Simulation summary

When B19′ NiTi ([100], [010] shear strain component = +2.4%) is calculated with PET-OMat-S (machine-learned potential) (remark: without LO-TO splitting), the maximum zone-center phonon frequency (no LO-TO splitting) is 242 cm⁻¹. We ran rev-vdW-DF2 on orthorhombic Si₄C₃Ge (No. 25) (+1% equibiaxial strain in (001)) and found that its calculated band gap is 0.00 eV.